{"formula": "AlB₅N₆", "sg": "P6̄2m", "case": "-3% uniaxial strain along [1-100]", "xc": "GFN1-xTB (tight binding)", "calculated band gap [eV]": 2.12}
{"formula": "manganese ditelluride", "sg": "Pa3̄", "case": "on the lattice of RuTe2", "xc": "HSE06", "calculated band gap [eV]": 0.00}
{"formula": "half-Heusler TiPtSn", "sg": "F-43m", "case": "+1.5% biaxial strain in the (001) plane", "xc": "PBEsol", "calculated band gap [eV]": 0.72}
{"formula": "SZO", "sg": "Pnma", "case": "+2.25% biaxial strain in the (001) plane, other dimensions held", "xc": "HSE06@PBE", "calculated band gap [eV]": 5.55}